bare InP(110), C atom (in C2H6In; bonded to 3 H and In; C-In 2.16 Å) of the adsorbed product of the step InMe3 → InMe2* + Me*, coverage 0.68 per nm² | r2SCAN ΔSCF on r2SCAN+rVV10 geometries (remark: not checked against measurements; the product may have lower forms) | C 1s core-level shift (CLS) referenced to C with 3 H and one In as bonded neighbors in the free TMIn molecule: -0.68 eV | ground-state (initial-state) contribution to the C 1s binding-energy shift relative to C bonded to 3 H and In in gaseous InMe3: 0.88 eV | ΔEFS, final-state part of the C 1s CLS referenced to C bound to 3 H and In in gaseous In(CH3)3: -1.56 eV
cubic gallium phosphide, S–Zn complex (S_P–Zn_Ga), charge 0, atom: Zn with 3 P at 2.33 Å and 1 S at 2.49 Å, part of the defect | HSE06 ΔSCF on r2SCAN geometries (remark: such values missed their lab check, which had only other elements; one k-point can split like atoms by about 0.3 eV) | Zn 2p BE shift referenced to the zinc-on-gallium defect with charge -1: 0.62 eV
m-hafnium oxide, Ca–N complex (Ca_Hf–N_O), most stable configuration of each charge state | r²SCAN (remark: the supercell may bias an open shell's anisotropy; not checked against measurements) | slope of the defect formation energy versus biaxial strain in the (001) plane (tensile positive) for charge state 0: -164 meV/% | strain coefficient of the formation energy for uniaxial stress along [100], tension positive, charge state q = 0: -59 meV/%
reactant complex of the gas-phase ligand exchange Sb(N(CH3)2)3 + SiH2Cl2 → Sb(N(CH3)2)2Cl + SiH2ClN(CH3)2, spin multiplicity 1 | r2SCAN-D4//ωB97X-D3(BJ) (remark: not checked against measurements) | ΔH_298 with respect to the isolated reactants: -28.5 kJ/mol
bare Ir(111), band of the bend of IrH bonded to 9 Ir (the higher in wavenumber of 2 such; one mode per cell) at the reacting site before the step Br* + H* → HBr (earlier: HBr dissociates at a bond to H), 1.0 nm² cell | PBEsol (remark: not checked against measurements) | IR intensity per cell with the field normal to the surface: 0.2 km/mol
alpha-Al2O3 in R-3c, Mg on Al's site next to Y on Al's site, charge +2, spin 3/2, about C1 symmetry, nucleus: O with 2 Al at 1.91 to 1.92 Å, 1 Mg at 2.00 Å, 1 Y at 2.12 Å and 1 O at 2.18 Å, 2.62 Å from the atom with the most spin | DD-PBE0 on HSE06 geometries | ¹⁷O A_iso: -24.4 MHz | anisotropic ¹⁷O hyperfine coupling constant b (A∥ = a + 2b): -15.6 MHz | ¹⁷O nuclear quadrupole coupling e²Qq/h: -4.56 MHz | Voronoi atomic spin population ρ: 0.286 electrons
SiO2 on (110)-oriented Si0.75Ge0.25 strained to match the silicon lattice, Si atom (bonded to 1 F at 1.58 Å and 3 O at 1.60 to 1.61 Å; bonded to the added F; 5.9 Å into the amorphous SiO2 from the interface) at an O dangling bond (backed by one Si) with F in place of the O (charge 0; 5.8 Å into the amorphous SiO2 from the interface) in a stack | HSE06 ΔSCF (remark: atoms' shifts narrowly missed their lab check; one small model of the interface; the frozen core made Si's shifts 12% too large in test molecules; includes this model's interface dipole) | shift in the silicon 2p core-electron binding energy from its mean inside the pristine Si0.75Ge0.25: 4.25 eV
(111) face of bare silver, ordered monolayer of the alcohol C12H26O (R-OH → RO* + ½ H2, R = dodecyl) | optB88-vdW on rev-vdW-DF2 geometries (remark: this kind of calculation missed its lab check) | molecular areal density of lowest energy per molecule (candidates 3.97, 4.63 and 5.56): 4.63 molecules/nm²
amorphous indium gallium zinc oxide with an atomic ratio of In:Ga:Zn = 2:3:1, O atom (bonded to 3 In and 1 Zn; 2.60 Å from the defect) at an O vacancy (charge +2; the missing O was bonded to 1 In, 2 Ga and 1 Zn; nearest metals In at 2.0 Å, Ga at 2.0 Å, Zn at 2.2 Å, Ga at 2.4 Å and Ga at 3.4 Å) | r²SCAN (remark: not checked against measurements; a learned potential made the glass; includes a lasting rearrangement of the glass; without the cell's charged background, about 0.2 eV higher per unit of positive charge; with the core hole its sign may differ) | initial-state oxygen 1s core-electron binding energy minus its mean value in the film without defects: 0.25 eV | O 1s binding energy shift in the initial-state approximation, relative to the same atom without the defect: -0.24 eV
alpha-quartz silica in P3221, S–Zr complex (S_O–Zr_Si), spin state with total moment 0 μB for defect charge +2 and 1 μB for defect charge +1, metastable form of the defect at charge +1 | DD-r2SCAN (remark: it has rearranged away from the named sites) | trap level Et − Ev (+1/+2): 3.01 eV | trap depth Ec − Et (+1/+2): 7.57 eV
ordered Hf0.5Zr0.5O2 in Pc, Ga–W complex (Ga_Hf–W_Hf), polar orthorhombic phase, Hf and Zr in alternate (001) planes, charge +1, atom: W with 7 O at 1.84 to 2.23 Å, part of the defect | r2SCAN ΔSCF (remark: such values missed their lab check, which had only other elements) | W 4f BE shift referenced to the tungsten-on-hafnium defect with charge +2: -0.29 eV | initial-state W 4f binding-energy shift with respect to the W_Hf defect with charge +2: -0.32 eV | core-hole screening contribution to the W 4f binding-energy shift with respect to substitutional W_Hf with charge +2: 0.03 eV
elementary step CH3OH(ad) → CH3O(ad) + H(ad) on acac-modified Ru(0001) (ligand density 2.5 nm⁻²), 1.59 nm² cell, acac: acetylacetonate | optB88-vdW//rev-vdW-DF2 (remark: the same calculation in rev-vdW-DF2 missed its lab check on clean surfaces' barriers) | barrier height from the adsorbed reactant to the transition state: 0.78 eV | Ea,rev (from separately adsorbed products): 1.31 eV
InGaZnO4 (amorphous, surface OH: 6.9 nm⁻²), band of the symmetric C-H stretch of CH3 bonded to Si (2 modes per cell) at the reacting site before the step O-H* + O-SiMe2(NMe2)* → (O)2SiMe2* + HNMe2 (earlier: SiMe2(NMe2)2 binds at O-H and loses NMe2 as HNMe2), 1.2 nm² per periodic cell | PBEsol (remark: such values missed their lab check in r2SCAN+rVV10; one small patch, and a learned potential made the glass) | intensity-weighted average harmonic wavenumber: 2933 1/cm
amorphous In-Zn mixed oxide with a molar In-to-Zn ratio of 1:2, In atom (bonded to 5 O; 2.98 Å from the defect) at interstitial H (charge +1; as a hydroxyl; nearest metals Zn at 2.5 Å, In at 2.6 Å, Zn at 2.6 Å, Zn at 2.6 Å and In at 3.0 Å) | r²SCAN (remark: not checked against measurements; a learned potential made the glass; includes a lasting rearrangement of the glass; without the cell's charged background, about 0.2 eV higher per unit of positive charge; with the core hole its sign may differ) | initial-state indium 1s core-electron binding energy minus its mean value in the film without defects: 0.45 eV | In 1s binding energy shift in the initial-state approximation, relative to the same atom without the defect: -0.08 eV
amorphous In-Ga-Zn oxide (In:Ga:Zn = 2:1:2), O atom (bonded to 2 In and 1 Ga; 1.61 Å from the defect) at interstitial H (charge +1; as a hydroxyl; nearest metals In at 2.6 Å, Zn at 2.7 Å, In at 2.7 Å, Ga at 2.7 Å and In at 3.0 Å) | r²SCAN (remark: not checked against measurements; a learned potential made the glass; without the cell's charged background, about 0.2 eV higher per unit of positive charge; with the core hole its sign may differ) | initial-state oxygen 1s core-electron binding energy minus its mean value in the film without defects: -0.02 eV | O 1s binding energy shift in the initial-state approximation, relative to the same atom without the defect: 0.33 eV
diamond-cubic germanium in Fd-3m, F–O complex (F_i–O_i), Cs-symmetric defect with net charge +1, using measured cell parameters | HSE06 | ⟨d(O–Ge)⟩ (defect O, 2 neighbors, 64-site cell, 1 k-point): 1.782 angstrom | minimum F-Ge bond distance at the defect in the 64-site cell with one k-point: 1.876 angstrom